Na6HgSb in P-6m2, In substituting for Sb, 1 in 6 by PBE+D3 → DOS near EF (about ±0.4 eV) 0.365 states/eV per atom
(010)-oriented MgCd₃O₄ surface in Amm2, No. 38, t_film = 4.3 Å by DFT-r2SCAN → theoretical energy gap 0.0 eV